LDA predicts that HgZn2S3 (space group P3m1) (biaxially strained by -0.5% in the (0001) plane) has a calculated E_g of 0.4 eV. r²SCAN+D3(BJ) predicts that AlB3N4 (space group Imm2) (at 4.5 GPa) has a V/N of 9 Å³/atom. LDA gives Ti6GaAs (space group P-6m2) an electronic DOS in a window of about ±0.2 eV centered on the Fermi energy of 0.923 states/eV per atom. LAK gives phi-AgIn2 (space group I4/mcm) (-0.8% biaxial strain in the (001) plane) (remark: doubtful: the k-mesh, or the interpolation on it, may be too coarse) an electronic DOS in a window of about ±0.2 eV centered on the Fermi energy of 0.366 states/eV per atom. r²SCAN gives Hf4C3N (space group Pm-3m) an electronic DOS in a window of about ±0.2 eV centered on the Fermi energy of 0.151 states/eV per atom. PBE predicts that a two-dimensional (2D) nanosheet of GaSbSe2Te (strained +1.5% along both in-plane axes) (remark: without LO-TO splitting) has a highest phonon wavenumber at q = 0 (without LO–TO splitting) of 203 cm^-1. PBEsol gives Nb7Co6 (space group R-3m) (biaxially strained by -2% in the (0001) plane) a V/N of 13 Å³/atom. PBE predicts that CuBiO2 (space group P4mm) has a softest optical mode frequency at q = 0 (negative if unstable) of 108.4 cm^-1. PBEsol predicts that SnHfO4 (space group Cmmm) (fixed SnGeO4 cell) has an average nearest-neighbor distance of 1.972 Å and a ⟨d⟩ from the Hf site to its 6 NNs of 1.999 Å. PBEsol gives 2H-SiC (space group P63mc) (-1.5% uniaxial strain along [11-20]) an average transverse strain of 0.216 %. HSE06@PBE gives BiF3 (space group Pnma) (-4.5% biaxial strain in the (001) plane, other dimensions held) a calculated E_g of 6.0 eV. LDA gives PtCu (space group Pm-3m) a V/N of 13 Å³/atom.